DFT results

r2SCAN molecular dynamics predicts that a recoiling Mg atom in MgO (space group Fm-3m) (bonded to 6 O, 184-atom cell at 0 K, kicked about 3° off [110], 43° from pointing at a bonded neighbour, on a line that passes 0.1 Å from the Mg atom 3.0 Å ahead) has a maximum PKA displacement at a recoil energy of 35.7 eV of 3.11 angstrom.
r2SCAN molecular dynamics gives a PKA on the Si sublattice of Si3N4 (β-Si3N4 structure, bonded to 4 N, 182-atom cell at 0 K, kicked along [-0.11 -0.13 0.24 1], 23° from pointing at a bonded neighbour, on a line that passes 0.7 Å from the N atom 1.6 Å ahead) a maximum PKA displacement at a recoil energy of 11.9 eV of 1.04 angstrom, a maximum PKA displacement at a recoil energy of 17.2 eV of 1.35 angstrom, a maximum PKA displacement at a recoil energy of 20.6 eV of 1.51 angstrom, a maximum PKA displacement at a recoil energy of 24.8 eV of 1.69 angstrom, a maximum PKA displacement at a recoil energy of 29.7 eV of 1.88 angstrom and a maximum PKA displacement at a recoil energy of 35.7 eV of 2.08 angstrom.
r2SCAN molecular dynamics gives a PKA on the C sublattice of cubic SiC (space group #216) (bonded to 4 Si, 184-atom cell at 0 K, kicked about 3° off [110], 33° from pointing at a bonded neighbour, on a line that passes 0.2 Å from the C atom 3.1 Å ahead) a maximum PKA displacement at a recoil energy of 11.9 eV of 1.25 angstrom, a maximum PKA displacement at a recoil energy of 14.3 eV of 1.45 angstrom, a maximum PKA displacement at a recoil energy of 17.2 eV of 1.72 angstrom, a maximum PKA displacement at a recoil energy of 20.6 eV of 2.74 angstrom, a maximum PKA displacement at a recoil energy of 22.6 eV of 3.82 angstrom and a maximum PKA displacement at a recoil energy of 24.8 eV of 4.12 angstrom.
r2SCAN molecular dynamics gives a PKA on the Ge sublattice of cubic Ge (space group #227) (bonded to 4 Ge, 144-atom cell at 0 K, kicked along [-1 0.19 0], 47° from pointing at a bonded neighbour, on a line that passes 1.5 Å from the Ge atom 4.5 Å ahead) a maximum PKA displacement at a recoil energy of 18.8 eV of 4.07 angstrom and a maximum PKA displacement at a recoil energy of 20.6 eV of 5.77 angstrom.
r2SCAN molecular dynamics predicts that a recoiling C atom in C (space group Fd-3m) (bonded to 4 C, 184-atom cell at 0 K, kicked about 3° off [-1-1-1], 69° from pointing at a bonded neighbour, on a line that passes 0.2 Å from the C atom 4.6 Å ahead) has a maximum PKA displacement at a recoil energy of 11.9 eV of 1.01 angstrom, a maximum PKA displacement at a recoil energy of 14.3 eV of 1.14 angstrom, a maximum PKA displacement at a recoil energy of 17.2 eV of 1.29 angstrom, a maximum PKA displacement at a recoil energy of 20.6 eV of 1.46 angstrom, a maximum PKA displacement at a recoil energy of 24.8 eV of 1.69 angstrom and a maximum PKA displacement at a recoil energy of 29.7 eV of 2.12 angstrom.
r2SCAN molecular dynamics gives a recoiling Si atom in SiO2 (α-quartz structure, bonded to 4 O, 180-atom cell at 0 K, kicked along [0.5 0.5 -1 -0.51], 36° from pointing at a bonded neighbour, on a line that passes 0.7 Å from the O atom 3.4 Å ahead) a maximum PKA displacement at a recoil energy of 39.1 eV of 3.44 angstrom and a maximum PKA displacement at a recoil energy of 42.8 eV of 4.20 angstrom.
r2SCAN molecular dynamics gives a recoiling N atom in AlN (space group P63mc) (wurtzite structure, bonded to 4 Al, 192-atom cell at 0 K, kicked along [-1 0.57 0.43 0.55], 33° from pointing at a bonded neighbour, on a line that passes 1.0 Å from the Al atom 1.6 Å ahead) a maximum PKA displacement at a recoil energy of 11.9 eV of 1.20 angstrom, a maximum PKA displacement at a recoil energy of 17.2 eV of 1.77 angstrom, a maximum PKA displacement at a recoil energy of 18.8 eV of 2.06 angstrom and a maximum PKA displacement at a recoil energy of 20.6 eV of 4.64 angstrom.
r2SCAN molecular dynamics predicts that a PKA on the O sublattice of HfO2 (monoclinic baddeleyite structure, axes a < b < c, β = 99°, bonded to 4 Hf, 192-atom cell at 0 K, kicked along [1 0.07 0.37], 61° from pointing at a bonded neighbour, on a line that passes 0.9 Å from the O atom 2.8 Å ahead) has a maximum PKA displacement at a recoil energy of 29.7 eV of 3.89 angstrom.
r2SCAN molecular dynamics predicts that a PKA on the Al sublattice of Al2O3 (corundum structure, bonded to 6 O, 190-atom cell at 0 K, kicked about 3° off [10-10], 37° from pointing at a bonded neighbour, on a line that passes 0.6 Å from the Al atom 2.7 Å ahead) has a maximum PKA displacement at a recoil energy of 11.9 eV of 0.99 angstrom, a maximum PKA displacement at a recoil energy of 17.2 eV of 1.27 angstrom, a maximum PKA displacement at a recoil energy of 20.6 eV of 1.37 angstrom, a maximum PKA displacement at a recoil energy of 24.8 eV of 1.49 angstrom, a maximum PKA displacement at a recoil energy of 29.7 eV of 1.61 angstrom and a maximum PKA displacement at a recoil energy of 35.7 eV of 1.75 angstrom.
r2SCAN molecular dynamics gives a PKA on the Ge sublattice of cubic SiGe (space group #216) (bonded to 4 Si, 144-atom cell at 0 K, kicked about 3° off [111], 68° from pointing at a bonded neighbour, on a line that passes 2.1 Å from the Si atom 4.1 Å ahead) a maximum PKA displacement at a recoil energy of 6.91 eV of 2.23 angstrom, a maximum PKA displacement at a recoil energy of 8.29 eV of 2.59 angstrom, a maximum PKA displacement at a recoil energy of 9.95 eV of 3.13 angstrom, a maximum PKA displacement at a recoil energy of 11.9 eV of 5.22 angstrom, a maximum PKA displacement at a recoil energy of 13.1 eV of 5.35 angstrom and a maximum PKA displacement at a recoil energy of 14.3 eV of 5.50 angstrom.
r2SCAN molecular dynamics predicts that a recoiling Si atom in Si (space group Fd-3m) (bonded to 4 Si, 144-atom cell at 0 K, kicked along [0.78 0.26 1], 25° from pointing at a bonded neighbour, on a line that passes 0.9 Å from the Si atom 3.7 Å ahead) has a maximum PKA displacement at a recoil energy of 6.91 eV of 1.09 angstrom, a maximum PKA displacement at a recoil energy of 8.29 eV of 1.36 angstrom, a maximum PKA displacement at a recoil energy of 9.95 eV of 1.83 angstrom, a maximum PKA displacement at a recoil energy of 11.9 eV of 2.26 angstrom, a maximum PKA displacement at a recoil energy of 14.3 eV of 2.59 angstrom and a maximum PKA displacement at a recoil energy of 17.2 eV of 2.84 angstrom.
r2SCAN molecular dynamics gives a PKA on the As sublattice of cubic GaAs (space group #216) (bonded to 4 Ga, 144-atom cell at 0 K, kicked about 3° off [-1-1-1], 3° from pointing at a bonded neighbour, on a line that passes 0.1 Å from the Ga atom 2.5 Å ahead) a maximum PKA displacement at a recoil energy of 6.91 eV of 0.79 angstrom, a maximum PKA displacement at a recoil energy of 8.29 eV of 0.94 angstrom, a maximum PKA displacement at a recoil energy of 9.95 eV of 0.89 angstrom, a maximum PKA displacement at a recoil energy of 10.9 eV of 0.92 angstrom and a maximum PKA displacement at a recoil energy of 11.9 eV of 0.94 angstrom.